First-principles data

orthorhombic FePdB2 [No. 74] was studied in GGA-PBEsol, where its volume equals 8.9 Å³ per atom. Within GW (G₀W₀@PBE), cubic Si7Ge [No. 215] ((001) in-plane biaxial strain of +2.4%) is found to have a calculated band gap of 0.62 eV. rhombohedral Fe3Co2Pd2 [No. 160] (uniaxial strain ∥ [0001]: -2.4%) was studied in LDA, where its volume equals 11.6 Å³ per atom. Within LDA, tetragonal Rb3TaO8 [No. 121] (uniaxial strain ∥ [100]: +2.4%) is found to have a lattice constant c of 7.609 Å, a density of 5.066 g/cm³, a mean distance to the nearest neighbour of 1.833 Å, a shortest distance from Rb to its first shell of neighbours of 2.703 Å, a longest distance from Rb to its first shell of neighbours of 3.268 Å and a mean transverse strain of -0.606 %. As measured, unstrained Rb3TaO8 (K3CrO8 type, I-42m) has a = 7.06, c = 8.07 Å.